DFT results

Task: estimate the DD-RSH-CAM result for F on Te's site in ZnTe (F-43m).
Answer: nearest-neighbour F–Zn distance, charge state +1 1.99 Å, displacement of F from the lattice site in charge state +1 0.80 Å, nearest-neighbour F–Zn distance, charge state -1 1.97 Å and displacement of F from the lattice site in charge state -1 1.16 Å